Computed values

Task: estimate the HSE06//r2SCAN+rVV10 result for the reaction I(g) → I(surface) on initially clean Si(100)-p(2×2) with buckled dimers after adsorption of 8.5 I atoms per nm² (cell area 1.18 nm²) (remark: r2SCAN+rVV10 missed its lab check on metals; a rebuilt layer, which a real surface needn't reach).
Answer: mean energy change of the reaction on going from zero to this coverage -2.22 eV

Q: What does r2SCAN-D4//ωB97X-D3(BJ) give for the exchange reaction WBr5(g) + AlH(CH3)2(g) → WHBr4(g) + Al(CH3)2Br(g) (remark: not checked against measurements; strong spin-orbit coupling is left out)?
A: The ΔH_r(T = 298 K) is -93.4 kJ mol⁻¹.

Q: What does optB88-vdW//rev-vdW-DF2 give for H loss from Ni(CH2CHCH2)2* to give Ni(CH2CHCH2)(CH2CHCH)* and H* on the Si-terminated (111) facet of NiSi2 already carrying 7.8 Cl adatoms per nm² (A = 1.15 nm²) (remark: the same calculation in rev-vdW-DF2 missed its lab check on clean surfaces' barriers; it may split as it lands; the surface itself rearranges; the layer rearranges into a higher form than its reference, and a lower one may exist)?
A: The intrinsic activation energy of the surface step, from the adsorbed reactant is 2.19 eV.

Q: What does RPBE//rev-vdW-DF2 give for *Rh(CH2CHCHCH2) → *Rh + *CH2CHCHCH2 on Rh(100) (remark: this method puts whole depositions too far uphill)?
A: The reaction energy for separately adsorbed reactants and products is -0.02 eV.

Q: What does ωB97X-D3(BJ) give for gaseous Cr(CO)4(PMe3)⁺ (quartet, cation of: tetracarbonyl(trimethylphosphine)chromium) (remark: a ground state's spin is unsure)?
A: The Cr–C interatomic distance (central atom to ligand) is 2.004 Å, the r(Cr-P) is 2.460 Å, the narrowest C–Cr–C angle is 89 °, the θ_max(C–Cr–C) is 166 °, the smallest carbon–chromium–phosphorus angle is 96 ° and the widest C–Cr–P angle is 99 °.

Task: estimate the PBE0-D3(BJ)/SMD//B3LYP-D4 result for aqueous Si-N scission of Si(NH2)2(OH)-N(SiH3)2 (SiN cluster model) by 2 HF (associative reaction path, 1 M etchant as a preformed complex, 3 added explicit waters) (remark: this method missed its lab check).
Answer: Gibbs free energy of association of the separated reactants into the reactant complex at 25 °C -9.5 kJ mol⁻¹, relative Gibbs energy of TS1 (Si-F bond forming and H transfer, 25 °C, separated reactants taken as zero) 14.0 kJ mol⁻¹, ΔG of the first intermediate (adduct) vs. separated reactants at 25 °C -31.4 kJ mol⁻¹, free energy at 25 °C of the second activated complex (2 hydrogen transfers) relative to the sum of the individual reactant free energies -23.0 kJ mol⁻¹, ΔG of the second intermediate vs. separated reactants (adduct, 25 °C) -69.6 kJ mol⁻¹ and ΔG‡ for Si-F bond formation via TS3 measured from the separated reactants at 25 °C -39.9 kJ mol⁻¹

Q: What does LAK on r2SCAN geometries give for an O atom (bonded to 3 In and 1 Ga; 3.92 Å from the defect) at an O vacancy (charge +2; the missing O was bonded to 2 In and 1 Zn; nearest metals Zn at 1.9 Å, In at 1.9 Å, In at 2.3 Å, In at 3.1 Å and In at 3.2 Å) in amorphous 4:1:1 indium-gallium-zinc oxide (remark: such values missed their lab check; a learned potential made the glass)?
A: The C_Q(¹⁷O) is 1.59 MHz.

Task: estimate the harmonic transition-state theory on rev-vdW-DF2 result for the reaction Ti(N(CH3)2)3(Cp)* → Ti(cyclo[CCHCHCHCH])(N(CH3)2)3* + H* on Si-terminated C54-TiSi2(111) precovered with 17.6 Ti per nm² (A = 1.82 nm²) (remark: this method missed its lab check on clean surfaces' barriers; the program warned about an electronic state; may be too fast, as any rise to the separated fragments isn't counted).
Answer: log10 of the reactive sticking coefficient at 300 °C 0.0

Task: estimate the LDA result for HfO2:(Sc,V) in the polar Pca2₁ phase, on 6.25% and 6.25% of cation sites respectively (fully relaxed, single Hf28Sc2V2O64 SQS).
Answer: mean static dielectric constant at fixed strain 25.2, static dielectric constant along the long a axis at fixed strain 22.9, strain-clamped static dielectric constant ε_bb 27.5 and polar-axis (c) static dielectric constant, strain-clamped 25.1

Q: What does r²SCAN give for the 13 O atoms (those within 4 Å of the defect) at an O vacancy (charge 0; the missing O was bonded to 1 In and 2 Zn; nearest metals Zn at 1.6 Å, Zn at 1.6 Å, In at 2.1 Å, Zn at 2.8 Å and In at 3.0 Å) in amorphous 1:1:2 indium-gallium-zinc oxide (remark: not checked against measurements; a learned potential made the glass)?
A: The average O 1s XPS binding-energy shift (initial-state approximation, referenced to the same atoms without the defect) is 0.01 eV.

Q: What does ωB97M-V//ωB97X-D3(BJ) give for the gas-phase protolysis MoCp2Cl2 + N2H4 → Mo(NH2NH)Cp2Cl + HCl (remark: this method missed its lab check on activation energies)?
A: The H(TS) − ΣH(isolated starting reactants) at 298 K for step 1 of 2 on the singlet path is 92.7 kJ mol⁻¹.

Task: estimate the LDA on r2SCAN+rVV10 geometries result for a shorted capacitor of polar (Pca21) ZrO2 (001) between Hf(0001) electrodes (8 cation planes thick, hcp Hf strained to fit the film, abrupt single-domain model, polarization counted from cubic fluorite) (remark: the same calculation in r2SCAN+rVV10 missed its lab check; includes any change in the interface's bonding).
Answer: Δφ_Bn on switching P from pointing toward the electrode to pointing away from it 0.15 eV

Q: What does RPBE//r2SCAN+rVV10 give for the reaction Al* + Hacnac(g) → Al(acnac)* + H* (on O) (acnac = 4-iminopent-2-en-2-olate) at a top Al atom (originally bonded to 3 O) on clean surface of amorphous Al2O3 (cell area 1.11 nm²) (remark: not checked against measurements; one patch of a glass that a learned potential made)?
A: The reaction energy ΔE for taking up the ligand is -0.90 eV.

Q: What does PBEsol give for a single Mo adatom on Al(111) with 0.25 ML Ta substituted into the top layer (remark: the same calculation in r2SCAN+rVV10 missed its lab check on metal adatoms; the added element's arrangement is assumed)?
A: The adsorption energy referenced to the isolated gas-phase atom (negative if bound) is -4.046 eV.

Task: estimate the RPBE//rev-vdW-DF2 result for NO adsorbed at Ru(0001) with 3.1 nm⁻² of pre-adsorbed Me-amd (1.59 nm² cell, Me-amd: N,N'-dimethylacetamidinate) (remark: the same calculation in rev-vdW-DF2 missed its lab check on clean surfaces; the layer rearranges into a higher form than its reference, and a lower one may exist; the clean surface's cell may differ in width).
Answer: ΔE_ads relative to the clean surface (positive = weaker adsorption) 0.39 eV

Task: estimate the r²SCAN result for Mo5Si3 (I4/mcm) (W5Si3 prototype, fully relaxed shear in the (110)[1-11] slip system).
Answer: minimum eigenvalue of the acoustic tensor at 21% shear strain 30.7 GPa